inverse perovskite Ba3PbO (space group Pm-3m) by r²SCAN+rVV10 -> net magnetic moment μ 0.0 μB per atom